Calculated properties

a shorted capacitor of polar (Pca21) Hf0.5Zr0.5O2 (111) between Ir(111) electrodes, 6 cation planes thick, ordered alloy, fcc Ir strained to fit the film, abrupt single-domain model, polarization counted from cubic fluorite, with 1/2 O added for each outermost cation at its top interface, polarized toward the top interface, at the interface that the polarization points toward by r²SCAN+rVV10 (remark: not checked against measurements) -> areal density of contacts between zirconium in the film and iridium in the electrode 13.3 per nm², length of the shortest contact between zirconium in the film and iridium in the electrode 3.27 Å, average Zr–Ir contact length (Zr in the film, Ir in the electrode) 3.46 Å